{"formula": "melt-quenched amorphous InGaZnO4 (quench rate 3 K/ps)", "case": "In atom (bonded to 5 O; 3.92 Å from the defect) at an O vacancy holding one H (charge +1; as H on metal; the missing O was bonded to 2 In, 1 Ga and 1 Zn; nearest metals In at 2.1 Å, Zn at 2.2 Å, Ga at 2.2 Å, In at 2.8 Å and Ga at 3.3 Å)", "xc": "DFT-r2SCAN", "remark": "such values missed their lab check, which had only other elements; a learned potential made the glass; includes a lasting rearrangement of the glass", "¹¹⁵In nuclear quadrupole coupling constant (C_Q) [MHz]": 143, "electric field gradient asymmetry parameter": 0.84}